Calculations on the (0001) surface of Ge2Te3 (space group P-31m) with r2SCAN yield an E_vac − E_F of 5.08 eV. Calculations on the (10-13) surface plane of LaMgNi2Ge2 (space group P-3m1) (ISPIN = 1) with r2SCAN yield an E_vac − E_F of 3.60 eV. Calculations on ZrSn2O6 (space group P-31m) with r2SCAN yield a shear elastic modulus of 102 GPa and a Young's modulus (Y) of 261 GPa. With r2SCAN+rVV10, we obtain for the (001) surface plane of HfSn15H64 (space group P1) a surface energy γ of 0.08 J/m². With r2SCAN, against HSE06's band edges, we obtain for Ni replacing Ga in ordered Ga0.25Al0.75N (space group Pm) a donor transition level below the conduction band minimum of 4.20 eV, an E_A − E_V of 2.67 eV and an energy separation between the deepest defect level and the nearest band edge of 2.26 eV. Calculations on ordered In0.875Al0.125Sb (space group F-43m) with a search for surface states (r2SCAN) (remark: a narrow gap among heavy atoms, without spin-orbit coupling) yield a calculated in-gap extent of unoccupied surface states below the bulk CBM of 0.00 eV, a calculated energy by which filled surface states extend into the bandgap of 0.00 eV and a calculated total in-gap energy width of surface states of 0.00 eV. With the study of a defect (r2SCAN+rVV10, against HSE06's band edges, with one trapped carrier's self-interaction removed), we obtain for Cu replacing Hg in Mg2HgSe3 (space group Cc) a ΔH_f of the defect at E_F = E_VBM + E_g/2 in its most favorable growth limit of 0.34 eV. Calculations on ordered Hg0.75Cd0.25Se (space group Pmn21) with the study of doping limits (r2SCAN+rVV10, against HSE06's band edges) yield an n-type doping limit (E_CBM − E_F) of -0.87 eV. With r2SCAN+U, we obtain for V7(PO4)6 (space group P-1) a bulk modulus K of 128 GPa. Calculations on RaTi2O5 (space group Pnma) with HSE06 with spin-orbit coupling where it matters, over all directions yield an effective mass of electrons of 2.15 m0. With the study of adsorption in HSE06+D4 (starting from r2SCAN's structures), we obtain for the (001) surface plane of Ti3Ta2C4 (space group C2/m) a ΔE_ads(CO) at the HSE06-D4 level of -2.10 eV. Calculations on the (110) surface plane of Zr2Pd3Cd (space group P4mm) with r2SCAN yield an E_vac − E_F of 4.27 eV. Calculations on Sb4TeS2 (space group R-3m) with r2SCAN+D4 yield a bulk modulus K of 35 GPa. With r2SCAN, we obtain for Pt3Ag2 (space group R-3m) a bulk modulus K of 189 GPa. With r2SCANh, we obtain for bixbyite In2O3 (space group Ia-3) a magnetic moment per atom of 0.00 μB per atom. With r2SCAN, we obtain for CaLaFeTiO6 (space group Pc) a largest local moment of 3.89 Bohr magnetons, a magnetization of 0.00 T and a min(E_non-FM) − E_FM of -24 meV per magnetic atom.